Computed values

1. Ge3Si7C2 [P3m1], Sb substituting for Ge (next to 1 Ge and 3 Si), 1 in 12: GFN1-xTB (tight binding) density of states within about 0.4 eV of the Fermi level 0.196 states/eV per atom
2. BaSr3Zn2 [C2/m, no. 12], neutral Zn-site vacancy (site 1 of 2), 36-site supercell: DFT-HSE06 density of states within about 0.4 eV of the Fermi level 0.974 states/eV per atom
3. Cr3Si-type Nb3Si, substitutional Mo on the Si site, substitution level 1/8: MGGAC density of states within about 0.4 eV of the Fermi level 0.893 states/eV per atom
4. Co2Pt2PdNi [P4mm, no. 99]: DFT-r2SCAN density of states within about 0.4 eV of the Fermi level 0.934 states/eV per atom, spin polarisation near the Fermi level -68.09 %, largest spin moment on one atom 2.207 μB
5. GeSiC [P-3m1, no. 164], neutral Si-on-Ge antisite defect, 24-site supercell: GFN1-xTB (tight binding) density of states within about 0.4 eV of the Fermi level 0.143 states/eV per atom
6. La6Sb3As2Te [C2/m, no. 12]: DFT-PBEsol density of states within about 0.4 eV of the Fermi level 0.264 states/eV per atom
7. NbNi2Al5 [C2/m, no. 12], substitutional Fe on the Ni site, substitution level 1/8: BEEF-vdW density of states within about 0.4 eV of the Fermi level 0.332 states/eV per atom
8. MoCo3Si5 [I-4m2, no. 119], substitutional Ru on the Co site (next to 8 Si), substitution level 1/12: r2SCAN+rVV10 density of states within about 0.4 eV of the Fermi level 0.289 states/eV per atom